Formula	Symmetry	Theory	Result
Li3Ca2PaS6	C2/m	r²SCAN	Pa 6d PDOS per atom integrated over occupied states 2.8; Pa 5f PDOS per atom integrated over occupied states 1.7; VBM-referenced center of mass of the occupied Pa 5f partial DOS -0.76 eV; S 3p PDOS per atom integrated over occupied states 5.0; VBM-referenced center of mass of the occupied S 3p partial DOS -1.28 eV
Lu6UO12	R-3	r²SCAN	U 5f PDOS per atom integrated over occupied states 2.4; VBM-referenced center of mass of the occupied U 5f partial DOS -2.24 eV; O 2p PDOS per atom integrated over occupied states 4.8; VBM-referenced center of mass of the occupied O 2p partial DOS -2.22 eV
TiMoN	P4/nmm	r²SCAN	Ti 3d PDOS per atom integrated over occupied states 2.5; centre of gravity of the occupied Ti 3d states with respect to the Fermi energy -3.30 eV; Mo 4d PDOS per atom integrated over occupied states 5.1; centre of gravity of the occupied Mo 4d states with respect to the Fermi energy -2.47 eV; N 2p PDOS per atom integrated over occupied states 4.2; centre of gravity of the occupied N 2p states with respect to the Fermi energy -5.31 eV
LaScPd2Zn2	P-3m1	r²SCAN	La 5d PDOS per atom integrated over occupied states 2.3; centre of gravity of the occupied La 5d states with respect to the Fermi energy -1.95 eV; La 4f PDOS per atom integrated over occupied states 0.2; centre of gravity of the occupied La 4f states with respect to the Fermi energy -1.65 eV; Sc 3d PDOS per atom integrated over occupied states 1.9; centre of gravity of the occupied Sc 3d states with respect to the Fermi energy -2.14 eV
RhIr8	I4/mmm	r²SCAN	Rh 4d PDOS per atom integrated over occupied states 8.2; centre of gravity of the occupied Rh 4d states with respect to the Fermi energy -3.39 eV; Ir 5d PDOS per atom integrated over occupied states 7.8; centre of gravity of the occupied Ir 5d states with respect to the Fermi energy -3.99 eV
Zn2Ga5Al5	C2/m	r²SCAN	Zn 3d PDOS per atom integrated over occupied states 9.9; centre of gravity of the occupied Zn 3d states with respect to the Fermi energy -7.87 eV; Ga 4s PDOS per atom integrated over occupied states 1.2; centre of gravity of the occupied Ga 4s states with respect to the Fermi energy -5.78 eV; Ga 4p PDOS per atom integrated over occupied states 2.0; centre of gravity of the occupied Ga 4p states with respect to the Fermi energy -4.10 eV
Sc4BiAs2	Cmcm	r²SCAN	As 4s PDOS per atom integrated over occupied states 1.6; centre of gravity of the occupied As 4s states with respect to the Fermi energy -11.42 eV; As 4p PDOS per atom integrated over occupied states 4.1; centre of gravity of the occupied As 4p states with respect to the Fermi energy -3.38 eV
Na2ZrS3	C2/m	r²SCAN	Zr 4d PDOS per atom integrated over occupied states 2.5; S 3p PDOS per atom integrated over occupied states 4.9; VBM-referenced center of mass of the occupied S 3p partial DOS -1.75 eV
Th2Ga2Te	R-3m	r2SCAN+rVV10	Th 6d PDOS per atom integrated over occupied states 2.9; centre of gravity of the occupied Th 6d states with respect to the Fermi energy -2.69 eV; Th 5f PDOS per atom integrated over occupied states 0.5; centre of gravity of the occupied Th 5f states with respect to the Fermi energy -1.86 eV; Ga 4s PDOS per atom integrated over occupied states 0.9; centre of gravity of the occupied Ga 4s states with respect to the Fermi energy -7.51 eV
SrFeBP2O8(OH)2	C2/c	r2SCAN+U	P 3p PDOS per atom integrated over occupied states 1.1; VBM-referenced center of mass of the occupied P 3p partial DOS -5.00 eV; O 2p PDOS per atom integrated over occupied states 5.1; VBM-referenced center of mass of the occupied O 2p partial DOS -2.97 eV
ScPt2In7	I4/mmm	r²SCAN	In 5p PDOS per atom integrated over occupied states 2.0; centre of gravity of the occupied In 5p states with respect to the Fermi energy -3.61 eV
ZnFeIrO6	P-31c	r2SCAN+U	O 2p PDOS per atom integrated over occupied states 4.9; VBM-referenced center of mass of the occupied O 2p partial DOS -3.54 eV
NaSrI3	P-6	r2SCAN+rVV10	I 5p PDOS per atom integrated over occupied states 5.7; VBM-referenced center of mass of the occupied I 5p partial DOS -1.10 eV
YCr2Al20	Fd-3m	r²SCAN	Y 4d PDOS per atom integrated over occupied states 2.5; centre of gravity of the occupied Y 4d states with respect to the Fermi energy -3.00 eV; Cr 3d PDOS per atom integrated over occupied states 5.6; centre of gravity of the occupied Cr 3d states with respect to the Fermi energy -2.26 eV; Al 3p PDOS per atom integrated over occupied states 2.1; centre of gravity of the occupied Al 3p states with respect to the Fermi energy -4.43 eV
La2AgInSe5	Cmc2_1	r2SCAN+rVV10	Ag 4d PDOS per atom integrated over occupied states 9.8; VBM-referenced center of mass of the occupied Ag 4d partial DOS -3.40 eV; La 5d PDOS per atom integrated over occupied states 1.8; La 4f PDOS per atom integrated over occupied states 0.2; VBM-referenced center of mass of the occupied La 4f partial DOS -1.45 eV; In 5s PDOS per atom integrated over occupied states 1.0
RbBaScSi3O9	P2_1/c	r²SCAN	Si 3p PDOS per atom integrated over occupied states 0.9; VBM-referenced center of mass of the occupied Si 3p partial DOS -3.98 eV; O 2p PDOS per atom integrated over occupied states 5.2; VBM-referenced center of mass of the occupied O 2p partial DOS -2.17 eV
AcCrO4	I41/amd	r2SCAN+U	Cr 3d PDOS per atom integrated over occupied states 3.9; VBM-referenced center of mass of the occupied Cr 3d partial DOS -4.91 eV; Ac 6d PDOS per atom integrated over occupied states 1.0; VBM-referenced center of mass of the occupied Ac 6d partial DOS -4.45 eV; Ac 5f PDOS per atom integrated over occupied states 0.4; VBM-referenced center of mass of the occupied Ac 5f partial DOS -3.74 eV
AgZnCrF6	P-31c	r2SCAN+U	F 2p PDOS per atom integrated over occupied states 5.7; VBM-referenced center of mass of the occupied F 2p partial DOS -4.57 eV
Ag3PtCl2F6	C2/m	r²SCAN	F 2p PDOS per atom integrated over occupied states 5.6; centre of gravity of the occupied F 2p states with respect to the Fermi energy -4.29 eV
Ba6RhP2I3	C2/m	r2SCAN+rVV10	Ba 5p PDOS per atom integrated over occupied states 6.0; VBM-referenced center of mass of the occupied Ba 5p partial DOS -12.74 eV; Rh 4d PDOS per atom integrated over occupied states 9.2; VBM-referenced center of mass of the occupied Rh 4d partial DOS -0.48 eV; P 3p PDOS per atom integrated over occupied states 5.0; VBM-referenced center of mass of the occupied P 3p partial DOS -0.38 eV
LiV3O(PO4)3	P2_1/m	r2SCAN+U	V 3d PDOS per atom integrated over occupied states 3.0; VBM-referenced center of mass of the occupied V 3d partial DOS -3.04 eV; P 3p PDOS per atom integrated over occupied states 1.0; VBM-referenced center of mass of the occupied P 3p partial DOS -6.89 eV; O 2p PDOS per atom integrated over occupied states 5.0; VBM-referenced center of mass of the occupied O 2p partial DOS -4.66 eV
Pd8Sn2B	Immm	r²SCAN	B 2p PDOS per atom integrated over occupied states 2.2; centre of gravity of the occupied B 2p states with respect to the Fermi energy -4.37 eV
CeYTe6	Amm2	r2SCAN+rVV10	Ce 5d PDOS per atom integrated over occupied states 2.1; Ce 4f PDOS per atom integrated over occupied states 1.1; centre of gravity of the occupied Ce 4f states with respect to the Fermi energy -0.46 eV; Y 4d PDOS per atom integrated over occupied states 2.0; Te 5s PDOS per atom integrated over occupied states 1.8; centre of gravity of the occupied Te 5s states with respect to the Fermi energy -11.15 eV
La5Ni2Ga3	Cmcm	r²SCAN	Ga 4s PDOS per atom integrated over occupied states 1.2; centre of gravity of the occupied Ga 4s states with respect to the Fermi energy -6.24 eV; Ga 4p PDOS per atom integrated over occupied states 2.2; centre of gravity of the occupied Ga 4p states with respect to the Fermi energy -1.68 eV